Computed values

PBEsol (partly with r2SCAN force constants) + T-matrix and Boltzmann transport gives Nb incorporated on the Si sublattice in 4H-SiC (No. 186) (4H, Si(k) site, charge state -1, 2 unpaired electrons, free-carrier scattering neglected, directionally averaged) (remark: the same calculation in r2SCAN missed its lab check on dopants that give free carriers; the defect's scattering is probably a little low; leaves out scattering by the defect's spin or reorientation; rough, as its electronic state depends on the k-points; sensitive to a small gap between the defect's levels) a κL at 300 K with 1 × 10¹⁷ defects/cm³ of 420 W/mK, a phononic thermal conductivity at 300 K with 1 × 10¹⁸ defects per cubic centimeter of 387 W/mK, a lattice thermal conductivity (LTC) with 1 × 10^19 defects/cm^3 at T = 300 K of 290 W/mK and a lattice heat conductivity for 1 × 10²⁰ defects per cubic centimetre at 300 K of 151 W/mK.